DFT results

Calculations on the (010) surface of Pd2NiTe2 in Ibam (11.3 Å film) with GGA-PBEsol yield a workfunction of 4.49 eV.
Calculations on the (100) surface of Ti6CoCu in I4/mmm (4.2 Å film) with DFT-LDA yield a workfunction of 3.62 eV.
With r²SCAN, we obtain for the (101) surface of Ti3Sb in I4/mcm (11.6 Å film) a workfunction of 3.66 eV.
Calculations on the (1 0 0) face of tetragonal Al1 Ca1 Ge1 Pt2 in P4/nmm (film 4.1 angstroms in thickness) with rMS-RPBEl yield a workfunction of 3.41 eV.
Calculations on the (0 1 0) face of monoclinic Co1 Ni2 Ru3 in Cm (film 7.8 angstroms in thickness) with BEEF-vdW yield a workfunction of 4.73 eV.
Calculations on a (10-10) film of Ru1 Si1 Zn2 (film thickness ~10 Å, plane indexed on the ordered lattice, Rh replacing the outermost Ru atoms) with HSE yield a workfunction of 4.21 eV.
With GGA-PBEsol, we obtain for the (0 1 0) face of cementite-type Cr$_3$C (film 13.2 angstroms in thickness) a workfunction of 4.22 eV.
Calculations on the (10-10) face of rhombohedral Ga1 Te1 Y2 in R-3m (film 9.3 angstroms in thickness) with r²SCAN yield a workfunction of 3.19 eV.
With HSE, we obtain for the (1 0 1) face of tetragonal Pd1 Rh4 Ta5 in P4/mmm (film 8.4 angstroms in thickness) a workfunction of 4.02 eV.
Calculations on the (1 0 0) face of orthorhombic Al2 Au1 Zr1 in Cmcm (film 10.2 angstroms in thickness) with HISS yield a workfunction of 4.49 eV.
Calculations on the (0001) face of hexagonal Rh3 Ta1 in P6$_3$/mmc (film 19.9 angstroms in thickness) with GGA-PBEsol yield a workfunction of 5.08 eV.
With GGA-PBEsol, we obtain for the (11-20) face of rhombohedral Ca1 Cu1 Pd1 Zn1 in R3m (film 8.5 angstroms in thickness) a workfunction of 3.92 eV.